Computed values

BaSnF4 [R-3m] | r2SCAN meta-GGA | nearest neighbours (Sn–F): 2.48 Å | nearest neighbours (Ba–F): 2.64 Å
orthorhombic TiRhAu [Cmcm] | r2SCAN meta-GGA | mean Bader charge (Ti): 1.53 e | mean Bader charge (Rh): -0.63 e | mean Bader charge (Au): -0.90 e